Computed values

With DFT-r2SCAN, we obtain for CsCl-type LiMg a formation energy from the elements of -0.1 eV atom⁻¹.

With DFT-r2SCAN, we obtain for ScAlB3 in No. 166 a formation energy from the elements of -0.6 eV atom⁻¹.

With r2SCAN+rVV10, we obtain for Zn2SeS in No. 115 a formation energy from the elements of -0.9 eV atom⁻¹.

Calculations on YGa24Al7N32 in No. 1 with r2SCANh yield a formation energy from the elements of -0.9 eV atom⁻¹.

Calculations on Cu2CdSiSe2S2 in No. 5 with r2SCAN+rVV10 yield a formation energy from the elements of -0.5 eV atom⁻¹.

With r2SCAN+rVV10, we obtain for Ti6AuGa in Pm-3 a formation energy from the elements of -0.4 eV atom⁻¹.

Calculations on cinnabar-type HgSe with r2SCAN+rVV10 yield a formation energy from the elements of -0.3 eV atom⁻¹. When HgSe (sphalerite, F-43m) is measured, the formation enthalpy is -58.6 kJ/mol.

Calculations on NiSb2 in No. 58 with DFT-r2SCAN yield a formation energy from the elements of -0.2 eV atom⁻¹. Experiment gives it a formation enthalpy of -74.1 kJ/mol (ε).

Calculations on Rb2CaH4 in I4/mmm with DFT-r2SCAN yield a formation energy from the elements of -0.4 eV atom⁻¹.

With r2SCAN+U, we obtain for CaV3O5 in No. 11 a formation energy from the elements of -2.6 eV atom⁻¹.

With r2SCANh, we obtain for Hg2CdSe3 in No. 9 a formation energy from the elements of -0.5 eV atom⁻¹.

With r2SCAN+rVV10, we obtain for Sc3TiN4 in No. 65 a formation energy from the elements of -2.2 eV atom⁻¹.